compound; case; method; remark; transition level above valence band of monoclinic HfO2 (-1/-2) [eV]
V_O near the interface of m-HfO2 (001) over amorphous SiO2; 5.9 Å into the monoclinic HfO2 layer from interface 1, 3-fold coordinated by Hf; DFT (r2SCAN); "one site in one model; one charge is only metastable; the same calculation in HSE06 missed its lab check"; 4.73